## rhombohedral indium(II) telluride (space group R3m), freestanding sheet, 2-layer stack
DFT-PBE results
remark: doubtful: it includes the strain energy of another functional's geometry
cleavage energy: -0.04 J/m2